Calculated properties

- Mg2CdP2 (P3m1): DFT (r2SCAN) ρ_calc 3.720 g/cc, average nearest-neighbor distance 2.616 Å, unit-cell edge length a 4.157 Å, unit cell dimension c 6.653 Å, ⟨d_NN⟩ (Cd site, 7-fold coordination) 2.788 Å
- ordered In₀.₆₂₅Al₀.₃₇₅N (Cm): DSH theoretical VBM–CBM gap 1.87 eV